RbLiS [P63/mmc]; GW (G0W0@PBE); computed band gap: 4.16 eV